Computed values

DFT (PBE) run on ScAlGa6O12 in P1 finished: formation enthalpy = -2.1 eV/atom